formula & space group & system & method & calculated bandgap [eV] & experiment \\
\hline
monoclinic Sr$_2$AgAl intermetallic & P2$_1$/m & (0 1 0) slab, 11.6 Å thick film & HSE06 & 0.00 & - \\
tetragonal MgYPt$_2$ intermetallic & P4/mmm & - & HSE06 & 0.00 & - \\
(11$\bar{2}$0) rhombohedral BeS$_3$Te$_2$Zn$_4$ surface & R3m & 5.9 Å thick film & PBEsol & 1.61 & - \\
(0 0 1) cubic cadmium zirconium fluoride CdZrF$_6$ surface & Fm$\bar{3}$m & 16.9 Å thick film & HSE06 & 7.74 & - \\
tetragonal IrFe$_4$Ru$_4$ intermetallic & I4/mmm & - & PBEsol+DMFT & 0.00 & - \\
(1 0 0) tetragonal magnesium silver aluminum sulfide Mg$_2$AgAlS$_4$ surface & I$\bar{4}$2m & 5.7 Å thick film & HSE12s & 2.56 & - \\
monoclinic V$_2$AgGa intermetallic & P2$_1$/m & - & vdW-DF2 & 0.00 & - \\
CsZnAs & C2/m & (010) surface, 10.4 Å film & TM & 1.09 & - \\
orthorhombic Bi$_3$Sb$_5$Sc$_{10}$Te$_2$ & Amm2 & - & r2SCAN & 0.00 & - \\
rhombohedral FNdO & R$\bar{3}$m & - & HISS & 5.99 & - \\
orthorhombic mercury sulfide HgS & Pnma & - & HSE06+D3(BJ) & 2.47 & HgS (α (trigonal)): band gap 2.0 eV \\
orthorhombic BaSrCd$_2$Hg$_2$ intermetallic & Imm2 & - & r2SCAN & 0.00 & - \\
(0 1 0) monoclinic strontium copper indium selenide SrCuInSe$_3$ surface & P2$_1$/m & 8.1 Å thick film & PBEsol & 1.23 & - \\
Y3Ni2Si2 & Immm & (010) surface, 10.1 Å film & HISS & 0.00 & - \\
monoclinic Nb$_3$WMo$_2$ intermetallic & Cm & (0 1 0) slab, 8.0 Å thick film & BEEF-vdW & 0.00 & - \\
(0 1 0) monoclinic indium aluminum antimonide In$_2$AlSb$_3$ surface & Cm & 11.5 Å thick film & v2-sregTM & 0.00 & - \\